We ran GAM on O$_6$ReU (space group P4/mmm) and found that its calculated electronic band gap is 0.0 eV.
When ordered Mg$_{0.5}$Cd$_{0.5}$S$_{0.5}$Se$_{0.5}$ (110) (space group P4/mmm) (10.9 Å thick layer) is calculated with PBEsol, the surface energy is 0.3 J/m^2.
We ran r2SCAN on MnPt$_2$Zn$_8$ (010) (space group Immm) (3.5 Å thick layer) (remark: not the ground state; doubtful) and found that its spin polarization around the Fermi energy is -28.39 %.
When Ag$_2$RuSc$_3$ (110) (space group P4/mmm) (4.6 Å thick layer) is calculated with r2SCAN, the surface energy is 1.4 J/m^2.
We ran MACE-MPA-0 (machine-learned potential) on Cl-site O (OCl) in a sheet of AsClTe (substituted fraction x = 1/12) and found that its energy of substitution is -1.2 eV.
We ran HSE12s on As-site Si (SiAs) in AsC$_2$InTa$_4$ (space group P$\bar{6}$m2) (substituted fraction x = 1/4) and found that its density of electronic states g(E) within roughly 0.4 eV on either side of the Fermi level is 0.331 states/eV per atom.
We ran r²SCAN+D3(BJ) on Pt substituting for Pd (10-fold site) in Pd2GeSi (space group P4mm) (1 in 16) and found that its energy of substitution is -0.2 eV.
We ran r²SCAN+rVV10 on Pt-site Pb ($\mathrm{Pb_{Pt}}$) in A15 PtV$_3$ (space group Pm$\bar{3}$n) (substituted fraction x = 1/8) and found that its density of electronic states g(E) within roughly 0.4 eV on either side of the Fermi level is 1.084 states/eV per atom.
We ran LDA on NbRu$_2$V (110) (space group P4/mmm) (4.1 Å thick layer) and found that its electron work function is 4.4 eV.
We ran PBEsol on InGaBi2 (space group C2/m) and found that its unit-cell parameter a is 6.850 Å, its b is 5.440 Å, its c-axis lattice parameter is 11.69 Å, its ρ is 9.206 g/cm3, its ⟨d$_{NN}$⟩ is 2.870 Å and its β angle of the conventional unit cell is 93.49 °.
When H-site Cl (ClH) (site 1 of 3) in FrH$_5$Rb$_4$ (space group Immm) (substituted fraction x = 1/15) is calculated with PBEsol, the energy of substitution is -3.4 eV.
When a (100) film of Al$_2$CaZn$_2$ (thickness ~8 Å, Si replacing the outermost Al atoms) is calculated with SOGGA (remark: doubtful), the density of electronic states g(E) within roughly 0.2 eV on either side of the Fermi level is 0.360 states/eV per atom.
We ran EAM (force field) on Ni8Au (space group I4/mmm) and found that its incompressibility is 170 GPa.
We ran HSE06 on RhTi$_2$W (110) (space group P4/mmm) (8.7 Å thick layer) and found that its electron work function is 4.5 eV.
When MnSc$_2$Si$_2$Ti (001) (space group P$\bar{4}$m2) (7.0 Å thick layer) is calculated with MS0 (remark: doubtful), the density of electronic states g(E) within roughly 0.2 eV on either side of the Fermi level is 0.637 states/eV per atom, the spin polarization around the Fermi energy is 22.33 % and the largest on-site spin moment is 2.372 Bohr magnetons.
We ran HSE06 on the neutral Pt vacancy (VPt) (site 4 of 4) in Pt$_8$Sr$_3$Y (space group Cm) (calculated in a cell of 36 atoms) and found that its density of electronic states g(E) within roughly 0.4 eV on either side of the Fermi level is 0.487 states/eV per atom.
When a sheet of I$_6$Li$_2$Pd is calculated with TM, the calculated widest gap in the density of states around E$_F$ is 0.938 eV and the calculated HOMO-LUMO energy gap ΔE$_{HL}$ is 0.938 eV.
We ran r²SCAN+rVV10 on N substituting for O in Sc6Al2O (space group Fm-3m) (1 in 4) and found that its energy of substitution is 2.0 eV.
We ran PBEsol on P-site C (CP) (next to 2 Ga and 2 In) in ordered In$_{0.6}$Ga$_{0.4}$P$_{0.4}$As$_{0.6}$ (space group Cm) (substituted fraction x = 1/6) and found that its calculated HOMO-LUMO energy gap ΔE$_{HL}$ is 0.000 eV.
We ran HSE06 on Co substituting for Rh in NbRhSi (space group Pnma) (1 in 8) and found that its density of electronic states g(E) within roughly 0.4 eV on either side of the Fermi level is 0.245 states/eV per atom.
When Ag$_5$PZn (space group P4/mmm) is calculated with HSE06, the volume per atom is 18 A^3/atom.
We ran r2SCAN on Cr$_2$CuTe$_8$Ti$_2$ (space group Imm2) and found that its ρ is 6.125 g/cm3, its ⟨d$_{NN}$⟩ is 2.645 Å, its unit-cell parameter a is 7.800 Å, its b is 8.032 Å, its c-axis lattice parameter is 11.11 Å and its Ti–neighbour distance averaged over the 6 closest atoms is 2.782 Å.
When CuO (space group I4/m) is calculated with r2SCAN, the density of electronic states g(E) within roughly 0.2 eV on either side of the Fermi level is 0.551 states/eV per atom.
When Sc2Rh4Cu2B (space group I4/mmm) is calculated with BEEF-vdW, the density of electronic states g(E) within roughly 0.4 eV on either side of the Fermi level is 0.343 states/eV per atom.